First-principles data

Formula; Space group; System; Method; DOS within ~0.2 eV of EF [states/eV per atom]
monoclinic Nb2Al3; No. 12; (100) surface, 10.4 Å film; optB86b-vdW; 0.552